Computed values

Formula  Symmetry  Theory  Remark  Result
AgHF2  R-3m  DFT-PBEsol  doubtful  direction-averaged hole mass mh (harmonic mean) 5.091 m0
K2Co2B2O7  P-31c  PBE+U  -  largest on-site spin moment 3.010 μB
ordered Ti0.5Hf0.5O2  Cmmm, no. 65  GW (G₀W₀@PBE)  -  calculated lowest direct bandgap 3.820 eV
Sc3InN4  R-3m  DFT-PBE  -  lattice parameter along the a axis 3.234 Å; c 31.39 Å; density ρ 5.354 g/cc; ⟨dNN⟩ 2.266 Å; shortest In nearest-neighbour distance 2.327 Å; largest In–ligand distance in the first coordination shell 2.327 Å